DFT results

When a neutral S vacancy defect (Va_S) (next to 3 Mo) in Mo₃S₄Te₄V (#44) (24-atom cell, chemical potentials of the pure elements) is calculated with HSE06 (remark: doubtful: it includes the strain energy of another functional's geometry), the defect formation energy is 3.7 eV.
We ran rVV10 on Mo₂S₃Se₅V₂ (#6) and found that its density of states within about 0.4 eV of the Fermi level is 0.580 states/eV per atom.
We ran PBEsol on Co₃Sc₂Si (#194) and found that its density of states within about 0.4 eV of the Fermi level is 0.975 states/eV per atom.
When Ag₄BaSb₂ (#136) is calculated with WC, the volume is 24 Å³ per atom.
When a sheet of SSeSn₂ (#26) (1L) is calculated with rev-vdW-DF2, the energy of formation is -0.4 eV per atom.
When a substitutional Cr impurity at the W site (Cr_W) in epsilon-CW₂ (on 1 of 18 sublattice sites) is calculated with SG4, the density of states within about 0.4 eV of the Fermi level is 0.582 states/eV per atom.
When a sheet of Mo₂S₂SeTe (#6) (2-layer slab) is calculated with r2SCAN+D3(BJ), the cleavage energy is 0.5 J/m².
We ran HSE12 on the (110) face of Ag₂GeHgS₂Te₂ (#42) (t_film = 9.0 Å) (remark: doubtful: the cells may differ in a second way, such as a distortion that only some of them made, so their differences needn't come from the stated change) and found that its theoretical smallest direct gap is 2.136 eV.